Task: estimate the HSE06 result for ordered In0.4Al0.6N [R-3m] (+1% uniaxial strain along [11-20]).
Answer: calculated smallest direct gap 3.591 eV

Task: estimate the LDA result for AsFCl2 [Cm] (at 3 GPa).
Answer: calculated smallest direct gap 2.931 eV

Task: estimate the HSE06 result for KTlInTaSe4 [I222].
Answer: calculated smallest direct gap 2.674 eV

Q: What does DD-RSH-CAM give for LiZrPdIn [F-43m]?
A: The calculated smallest direct gap is 1.040 eV.

Task: estimate the r²SCANh result for ordered Sn0.25Si0.75 [P3m1] (at 2 GPa).
Answer: calculated smallest direct gap 0.874 eV

Q: What does evGW0@r²SCAN give for CsAu2PSe4 [I222] (at 1.5 GPa)?
A: The calculated smallest direct gap is 2.591 eV.

Q: What does HSE06 give for Ba3Ti2SnO9 [P-3m1]?
A: The calculated smallest direct gap is 4.128 eV.

Q: What does HSE06 give for Rb2CdF2I2 [I4/mmm]?
A: The calculated smallest direct gap is 3.721 eV.

Q: What does GW (G0W0@PBEsol) give for AlTe [R-3m] (-0.75% biaxial strain in the (0001) plane)?
A: The calculated smallest direct gap is 2.631 eV.

Task: estimate the HSE06 result for Ga3AlP4 [P-4m2] (+0.75% biaxial strain in the (001) plane).
Answer: calculated smallest direct gap 2.212 eV

Task: estimate the LDA result for Y3Sc2GaN6 [P4/mmm] (on the lattice of Y3Sc2InN6).
Answer: calculated smallest direct gap 0.153 eV

Task: estimate the GW (G0W0@PBEsol) result for Li4AgCl5 [R3m] (-2% uniaxial strain along [1-100]).
Answer: calculated smallest direct gap 4.890 eV

Task: estimate the optB86b-vdW result for K2Li4LaAcAs4 [C2/m] (+0.5% biaxial strain in the (001) plane).
Answer: calculated smallest direct gap 1.008 eV

Task: estimate the PBEsol0 result for NaAgS [F-43m].
Answer: calculated smallest direct gap 1.940 eV

Task: estimate the evGW0@r²SCAN result for AgAlP2Se5S [P1].
Answer: calculated smallest direct gap 2.764 eV

Task: estimate the GW (G0W0@r²SCAN) result for Ga6NP5 [Pmm2].
Answer: calculated smallest direct gap 1.051 eV

Q: What does GW (G0W0@r²SCAN) give for NaGeH3 [R3m]?
A: The calculated smallest direct gap is 4.074 eV.

Task: estimate the r²SCAN0 result for HgMoO4 [C2/c].
Answer: calculated smallest direct gap 4.821 eV

Q: What does r²SCAN+D4 give for InGaAlAs3 [Cc]?
A: The calculated smallest direct gap is 1.116 eV.

Q: What does HSE06 give for InAl2P2Bi [Cm]?
A: The calculated smallest direct gap is 1.165 eV.

Task: estimate the B1WC result for ordered In0.75Al0.25Bi [P-4m2] (on the lattice of In3AlSb4) (remark: doubtful: the run may have ended in a false, metastable or unconverged electronic or spin state).
Answer: calculated smallest direct gap 0.414 eV

Q: What does HSE06@PBE give for RbSrCO3F [P-6m2] (on the lattice of KSrCO3F)?
A: The calculated smallest direct gap is 6.113 eV.

Task: estimate the r2SCAN result for SrGa2O4 [P2_1].
Answer: calculated smallest direct gap 3.718 eV

Q: What does PBEsol give for BeZn3Se4 [I-42m]?
A: The calculated smallest direct gap is 1.830 eV.

Q: What does DD-r²SCANH give for tetragonal AgGaS2 (+2.4% uniaxial strain along [110])?
A: The calculated smallest direct gap is 2.625 eV.
When unstrained AgGaS2 (chalcopyrite, I-42d) is measured, the band gap is 2.7 eV (298 K).

Task: estimate the HSE06 result for ordered BeZn0.5Cd0.5S2 [Pc] (on the lattice of Be2ZnCdSe4).
Answer: calculated smallest direct gap 3.373 eV

Q: What does r2SCAN give for Rb2PtP2 [Cmcm] (on the lattice of Cs2PtP2)?
A: The calculated smallest direct gap is 1.175 eV.

Q: What does HSE06 give for CsZnScF6 [P312]?
A: The calculated smallest direct gap is 7.944 eV.

Q: What does DD-r²SCANH+SOC give for Ca2Zn3Se5 [R3m]?
A: The calculated smallest direct gap is 2.823 eV.

Task: estimate the MS2 result for RuGa2 [Fddd] (at 3 GPa).
Answer: calculated smallest direct gap 1.127 eV

Q: What does HSE06 give for Fr5HF4 [I4/m]?
A: The calculated smallest direct gap is 4.452 eV.

Q: What does DD-r²SCANH give for Ba5P4 [Cmce] (+1.5% biaxial strain in the (001) plane)?
A: The calculated smallest direct gap is 2.010 eV.